Task: estimate the HSEsol result for Mg31BeSe31S [Cm].
Answer: volume 25.5 Å³/atom

Task: estimate the r2SCAN+rVV10 result for Ba₂MnNi₂ [P3̄m1].
Answer: largest atomic moment 3.69 μB, magnetisation 0.00 T, size of the spin polarisation at Fermi level 0.00 % and lead of parallel spins over the best other order -133 meV per magnetic atom

Task: estimate the HSE06 result for K₂Mg₃Mo₆O₁₆ [P3̄m1].
Answer: calculated band gap 2.82 eV

Q: What does r2SCAN+D4 give for the (110) surface of AlMo3Si2(NH)2(OH)N6 [Cm] (remark: may be polar)?
A: The surface energy is 3.17 J/m2.

Task: estimate the r2SCAN+U+rVV10 result for a TiF₄(101) slab [I4₁/a].
Answer: surface energy 0.26 J/m2

Task: estimate the r2SCAN result for a PtCu(201) slab [P4/mmm].
Answer: surface energy 1.86 J/m2

Q: What does r2SCAN+rVV10 give for Li₃BiZn₂O₆ [C2/m]?
A: The formation energy is -1.69 eV/atom.

Task: estimate the r2SCAN result for HfGe₂ [I4₁/amd].
Answer: density 10.07 g/cm³, energy above competing phases -20 meV/atom, cohesive energy 5.19 eV/atom and states at Fermi level 0.27 per eV per atom